HSE06 hybrid DFT gives calcium orthovanadate [C2/m] a Ca–neighbour distance averaged over the 6 closest atoms of 2.440 Å. r2SCAN meta-GGA gives YCaSrO3 [C2/m] a Ca–neighbour distance averaged over the 6 closest atoms of 2.464 Å and a Sr–neighbour distance averaged over the 6 closest atoms of 2.511 Å. HSE06 hybrid DFT gives CaMgV4O10 [Amm2] a Ca–neighbour distance averaged over the 6 closest atoms of 2.297 Å. HSE06 hybrid DFT gives Ca5Ba4Se3Te6 [C2] a Ca–neighbour distance averaged over the 6 closest atoms of 3.207 Å and a Ba–neighbour distance averaged over the 6 closest atoms of 3.375 Å. r2SCAN meta-GGA gives Ag2CaSrO4 [P-1] a Ca–neighbour distance averaged over the 6 closest atoms of 2.406 Å.